Task: estimate the transition-state theory on rev-vdW-DF2//r2SCAN+rVV10 result for the reaction [C7H18NO2Si]* + Ru(tmm)(CO)3 → [C7H18NO2Si]Ru(tmm)(CO)2* + CO (Ru(tmm)(CO)3 = tricarbonyl(trimethylenemethane)ruthenium) at a full inhibitor layer of (3-aminopropyl)triethoxysilane (bound by APTES + H* → SiC7H18NO2* + C2H6O; 1.4 per nm²) on a-SiO2 slab with 4.1 surface OH per nm² (supercell area 1.45 nm², p_gas = 10 Pa) (remark: not checked against measurements; an unconfirmed saddle; one patch of a glass that a learned potential made; other bonds change too; the slab has a lower form; with estimated vibrations).
Answer: Arrhenius activation energy of the surface reaction starting from the adsorbed state at 250 °C 1.50 eV, log10(k/s⁻¹) from the adsorbed state at 250 °C -2.5, log10 of the reverse rate constant in s⁻¹ at 250 °C 5.7 and log10 of the reaction probability per surface collision at 250 °C -16.0